Simulation summary

Task: estimate the DFT-HSE06 result for a substitutional hydrogen impurity at the phosphorus site (HP) in zinc-blende AlP (relaxed off-site H configuration, +2 charge state).
Answer: d(H–Al) for the 2 closest Al neighboring H or its starting site 1.93 Å, spring constant for stretching between hydrogen and each of the 2 closest aluminum atoms adjacent to it or to its initial position 0.1 eV/Å², H···Al contact distance for the 3rd to 4th closest of the Al atoms adjacent to H or to its site before relaxation 3.47 Å and k_stretch(H–Al) for the 3rd–4th closest Al to H among those adjacent to it or to its initial site -0.3 eV/Å²